{"compound": "ZnNbF₆(112̄0) surface", "space_group": "No. 148", "system": "10.5 Å thick film", "method": "r²SCAN+rVV10", "electron affinity (EA) [eV]": 4.07}
{"compound": "Zn₃PbSe₄", "space_group": "No. 221", "method": "r2SCAN", "remark": "doubtful: the cell and its end members may not have kept one structure", "energy of mixing ΔE_mix (reference states: PbSe and ZnSe, both in space group Fm3̄m) [meV/atom]": 143.1}